First-principles data

YGaO2 (R-3m); r2SCAN; calculated energy gap: 2.02 eV
Ru3As2 (P-1, triclinic); r2SCAN+rVV10; calculated density: 10.09 g/cm3; energy relative to competing phases: 121 meV/atom; crystal binding energy relative to isolated atoms: 5.40 eV/atom; DOS(EF): 0.43 per eV per atom